AgCuCdGeSe4 (I-4, No. 82) was studied in r2SCAN0, where its calculated widest gap near the Fermi level equals 1.779 eV and its calculated gap between filled and empty levels equals 1.779 eV.
A substitutional F impurity at the O site (next to 2 Ta) in NaBa3Ta2O9 (P-3m1, No. 164) (1 in 18) was studied in GGA-PBEsol, where its lattice constant a equals 5.846 Å, its lattice constant c equals 7.323 Å, its mean distance from the doped site to its 2 nearest neighbours equals 2.304 Å and its change in volume per atom equals 0.962 %.
A substitutional Al impurity at the Co site (site 3 of 3) in Co4Ni3Ag (P-4m2, No. 115) (1 in 16) was studied in r²SCAN, where its lattice constant a equals 3.618 Å, its lattice constant c equals 7.054 Å, its mean distance from the doped site to its 12 nearest neighbours equals 2.565 Å and its change in volume per atom equals 0.621 %.
A neutral N interstitial in SrRh2Ga2 (I4/mmm) (25-atom cell) was studied in GGA-PBEsol, where its density of states within about 0.4 eV of the Fermi level equals 0.258 states/eV per atom.
InGa5NP4As (R3, No. 146) was studied in HSE, where its calculated band gap equals 0.99 eV.
Within GGA-PBEsol, a substitutional Sr impurity at the Ba site in barium polonide (BaPo) (Fm-3m, No. 225) (1 in 16) is found to have a calculated widest gap near the Fermi level of 1.299 eV and a calculated gap between filled and empty levels of 1.299 eV.
Within GGA-PBEsol, Mg3Y3IrPt2 (P-62m, No. 189) is found to have an elastic constant C33 of 123.6 GPa, an elastic constant C44 of 40.37 GPa, a Poisson's ratio (Hill average) of 0.348, a longitudinal speed of sound in a polycrystal of 4.060 km/s, a transverse speed of sound in a polycrystal of 1.959 km/s and an elastic Debye temperature of 239.3 K.
A neutral As-on-P antisite (next to 3 As, 2 Nb and 1 Ta) in Ta2Nb2As5P3 (Cm) (36-atom cell, from the pure elements) was studied in GGA-PBEsol, where its formation energy equals 0.35 eV.